InAl3As4 [P-43m], +1.5% uniaxial strain along [001] by DFT (PBE) => frequency of the lowest Γ-point optical mode (negative values denote imaginary frequencies) 68.93 cm⁻¹
RhCo4Ni [P3m1], pressure: 2 GPa by DFT (PBE) => total magnetic moment per atom 1.30 μB per atom
Al2GaP2As [Imm2] by HSE06@PBE => calculated Eg^dir 2.223 eV
NaCl-type tin monosulfide by DFT (PBEsol) => enthalpy of formation -0.47 eV per atom; vs experiment: SnS (Pnma): formation enthalpy = -24.3 kcal/mol, or -0.527 eV/atom (298 K)